DFT results

When TlIn5S8 (space group Cm) is calculated with HSE06, the computed E_gap is 2.56 eV.

We ran r2SCAN on W2MoTc (space group Fm-3m) and found that its computed E_gap is 0.00 eV.

We ran DD-r2SCANH with spin-orbit coupling on NaBr3 (space group R-3m) and found that its computed E_gap is 3.48 eV.

We ran HSE06 on Ca2MgGaN3 (space group Cm) and found that its computed E_gap is 2.04 eV.